Simulation summary

aluminium antimonide, Al-site vanadium by HSE06 hybrid DFT → nearest-neighbour V–Sb distance, charge state -1 2.70 Å, displacement of V from the lattice site in charge state -1 0.13 Å